Computed values

Calculations on the (101) face of MnAu₄Ag (space group P4/mmm) (9.4 Å film) with GGA-PBEsol (remark: not the ground state) yield a net magnetic moment μ of 0.7 μB/atom. With optB88-vdW, we obtain for LaPtPdIn (space group P6̄m2) a density of electronic states g(E) within roughly 0.2 eV on either side of the Fermi level of 0.475 states/eV per atom. Calculations on the Na_Ba defect in Ba₃NiO₄ (space group R3̄c) (1 in 12) with SCAN+rVV10 yield a total spin moment per cell of 9 μ_B and a highest spin moment of any atom of 1.567 μ_B. With HSE, we obtain for Cu8Li5Zn (space group C2/m) (remark: doubtful: it includes the strain energy of another functional's geometry) a ΔH_mix relative to Cu₄Zn₃ (Immm) and Cu₄Li₃ (Immm) of -18.04 meV atom⁻¹. Calculations on the neutral Cd_Zn defect (next to 1 S and 3 Se) in CdZn₃S₃Se (space group P3m1) (32-atom cell) with HSE yield a calculated largest gap near EF of 2.353 eV and a calculated HOMO-LUMO energy gap ΔEHL of 2.353 eV. Calculations on rhenium at the tin position in rock-salt tin(II) telluride (space group Fm-3m) (1/16 substitution) with LAK yield a highest spin moment of any atom of 0.957 μ_B. With OFR2, we obtain for Ru₃Ni₃GeSi₂ (space group P6̄2m) an E_f of -0.4 eV atom⁻¹. Calculations on the (001) face of Au₂Cu (space group I4/mmm) (16.5 Å film) with r²SCAN yield a density of electronic states g(E) within roughly 0.2 eV on either side of the Fermi level of 0.252 states/eV per atom. With r²SCAN+rVV10, we obtain for the (001) face of HfCoSi₂ (space group Cmcm) (13.6 Å film) a WF of 4.5 eV. Calculations on the neutral V_Ag defect in BaAgBiS₃ (space group P2₁/m) (24-atom cell) with r²SCAN yield an average outward displacement of the defect's nearest neighbors of -0.114 angstrom and a largest displacement of a host atom of 0.342 angstrom. With GGA-PBEsol, we obtain for the neutral V_O defect (next to 4 Zn) in CdZn₃SnO₆ (space group R3m) (33-atom cell) a calculated HOMO-LUMO energy gap ΔEHL of 0.000 eV. With r²SCAN, we obtain for the neutral V_Fr defect in Fr₂AgF₆ (space group Fm3̄m) (36-atom cell) an average outward displacement of the defect's nearest neighbors of 0.102 angstrom and a largest displacement of a host atom of 0.116 angstrom.